DFT results

When CrTiVW [F4̄3m] is calculated with r2SCAN, the unscreened plasma energy of free electrons is 4.37 eV, the lowest plasmon is 10.53 eV, the sunlight absorbed by an opaque piece is 39 %, the daylight through a 10 nm film is 17 % and the mean interband ε2 from 800 to 2500 nm is 51.